Simulation summary

Co3Ni2CuTe2 (space group P3m1, #156); r²SCAN; volume: 16.9 Å³ per atom
Ni12Ge4SiTe7 (space group R3m, #160); r²SCAN; magnetic moment: 0.00 μB per atom